Computed values

[transition-state theory on r2SCAN+rVV10] single W adatom on Al(111) with Mn in a quarter of its top layer (remark: not checked against measurements; the adatom is metastable, as it's lower once it enters or rearranges the surface; the adatom is partly embedded, or the surface buckles under it; the added element's arrangement is assumed; the prefactor is assumed, and may be tenfold off): rate per path of the adatom exchange mechanism with a surface-layer atom at 25 °C = 9.9e+06 s⁻¹, rate per path of the adatom exchange mechanism with a surface-layer atom at 100 °C = 1.8e+08 s⁻¹, rate per path of the adatom exchange mechanism with a surface-layer atom at 250 °C = 5.4e+09 s⁻¹, rate per path of the adatom exchange mechanism with a surface-layer atom at 400 °C = 3.8e+10 s⁻¹
[transition-state theory on RPBE with r2SCAN+rVV10's prefactor] a single Co adatom on Cu(100) with Pd in a quarter of its top layer (remark: not checked against measurements; the added element's arrangement is assumed; the prefactor is assumed, and may be tenfold off): rate per path of the adatom exchange mechanism with a surface-layer atom at 25 °C = 2.7 s⁻¹, rate per path of the adatom exchange mechanism with a surface-layer atom at 100 °C = 750 s⁻¹, rate per path of the adatom exchange mechanism with a surface-layer atom at 250 °C = 460000 s⁻¹, rate per path of the adatom exchange mechanism with a surface-layer atom at 400 °C = 1.6e+07 s⁻¹
[transition-state theory on RPBE with r2SCAN+rVV10's prefactor] individual Ni atom on the (100) surface of Ag (remark: the same calculation in r2SCAN+rVV10 missed its lab check on barriers; the prefactor is assumed, and may be tenfold off): rate per path of the adatom exchange mechanism with a surface-layer atom at 25 °C = 1.9e+07 s⁻¹, rate per path of the adatom exchange mechanism with a surface-layer atom at 100 °C = 2.3e+08 s⁻¹, rate per path of the adatom exchange mechanism with a surface-layer atom at 250 °C = 3.8e+09 s⁻¹, rate per path of the adatom exchange mechanism with a surface-layer atom at 400 °C = 1.8e+10 s⁻¹
[transition-state theory on RPBE with r2SCAN+rVV10's prefactor] individual V atom on the (100) surface of Pt (remark: the same calculation in r2SCAN+rVV10 missed its lab check on barriers; functionals disagree on its spin; the prefactor is assumed, and may be tenfold off; only a scale, as the barrier is under 3 kT): rate per path of the adatom exchange mechanism with a surface-layer atom at 25 °C = 4.3e+11 s⁻¹, rate per path of the adatom exchange mechanism with a surface-layer atom at 100 °C = 7.2e+11 s⁻¹, rate per path of the adatom exchange mechanism with a surface-layer atom at 250 °C = 1.3e+12 s⁻¹, rate per path of the adatom exchange mechanism with a surface-layer atom at 400 °C = 1.8e+12 s⁻¹
[transition-state theory on r2SCAN+rVV10] individual W atom on the (100) surface of Nb (remark: this method missed its lab check on barriers; the prefactor is assumed, and may be tenfold off): rate per path of the adatom exchange mechanism with a surface-layer atom at 25 °C = 5.2e-19 s⁻¹, rate per path of the adatom exchange mechanism with a surface-layer atom at 100 °C = 8e-13 s⁻¹, rate per path of the adatom exchange mechanism with a surface-layer atom at 250 °C = 9.2e-06 s⁻¹, rate per path of the adatom exchange mechanism with a surface-layer atom at 400 °C = 0.075 s⁻¹
[transition-state theory on PBEsol with r2SCAN+rVV10's prefactor] Mn/Au(111) (single adatom, 1.5% biaxial compression) (remark: not checked against measurements; the prefactor is assumed, and may be tenfold off): rate per path of the adatom exchange mechanism with a surface-layer atom at 25 °C = 0.23 s⁻¹, rate per path of the adatom exchange mechanism with a surface-layer atom at 100 °C = 95 s⁻¹, rate per path of the adatom exchange mechanism with a surface-layer atom at 250 °C = 90000 s⁻¹, rate per path of the adatom exchange mechanism with a surface-layer atom at 400 °C = 4e+06 s⁻¹
[transition-state theory on RPBE] a single W adatom on Fe(100) (remark: the same calculation in r2SCAN+rVV10 missed its lab check on barriers; the prefactor is assumed, and may be tenfold off): rate per path of the adatom exchange mechanism with a surface-layer atom at 25 °C = 120000 s⁻¹, rate per path of the adatom exchange mechanism with a surface-layer atom at 100 °C = 3.1e+06 s⁻¹, rate per path of the adatom exchange mechanism with a surface-layer atom at 250 °C = 1.3e+08 s⁻¹, rate per path of the adatom exchange mechanism with a surface-layer atom at 400 °C = 9.9e+08 s⁻¹
[transition-state theory on r2SCAN+rVV10 with PBEsol's prefactor] a single Os adatom on Pd(100) (remark: this method missed its lab check on barriers; the adatom is metastable, as it's lower once it enters or rearranges the surface; the slab's magnetism may be an artefact; the prefactor is assumed, and may be tenfold off): rate per path of the adatom exchange mechanism with a surface-layer atom at 25 °C = 250000 s⁻¹, rate per path of the adatom exchange mechanism with a surface-layer atom at 100 °C = 6.4e+06 s⁻¹, rate per path of the adatom exchange mechanism with a surface-layer atom at 250 °C = 2.7e+08 s⁻¹, rate per path of the adatom exchange mechanism with a surface-layer atom at 400 °C = 2.1e+09 s⁻¹
[transition-state theory on r2SCAN+rVV10 with PBEsol's prefactor] a single W adatom on Ir(110) (remark: this method missed its lab check on barriers; the program warned about an electronic state; the slab's magnetism may be an artefact; the prefactor is assumed, and may be tenfold off): rate per path of the adatom exchange mechanism with a surface-layer atom at 25 °C = 0.0061 s⁻¹, rate per path of the adatom exchange mechanism with a surface-layer atom at 100 °C = 4.7 s⁻¹, rate per path of the adatom exchange mechanism with a surface-layer atom at 250 °C = 9300 s⁻¹, rate per path of the adatom exchange mechanism with a surface-layer atom at 400 °C = 620000 s⁻¹
[transition-state theory on RPBE] individual V atom on the (100) surface of Ni (remark: the same calculation in r2SCAN+rVV10 missed its lab check on barriers; functionals disagree on its spin; the prefactor is assumed, and may be tenfold off): rate per path of the adatom exchange mechanism with a surface-layer atom at 25 °C = 0.77 s⁻¹, rate per path of the adatom exchange mechanism with a surface-layer atom at 100 °C = 270 s⁻¹, rate per path of the adatom exchange mechanism with a surface-layer atom at 250 °C = 220000 s⁻¹, rate per path of the adatom exchange mechanism with a surface-layer atom at 400 °C = 8.8e+06 s⁻¹